At the r2SCAN+rVV10 level, the band of the O-C stretch of CH bonded to two C and O (mixed with the Si-O stretch of OH bonded to Si; the lower in wavenumber of 2 such; one mode per cell) at the reacting site after the step O-SiMe3* + [AlMe2(OiPr)]2 → O-Al2Me3(OiPr)2* + SiMe4 (earlier: SiMe3(NMe2) binds at O-H and loses NMe2 as HNMe2) on low-cristobalite SiO2(101) (single-silanol coverage: 4.9 nm⁻²) (cell area 1.6 nm²) (remark: such values missed their lab check in r2SCAN+rVV10; the product may have lower forms) shows a ν̃_harm of 966 cm-1.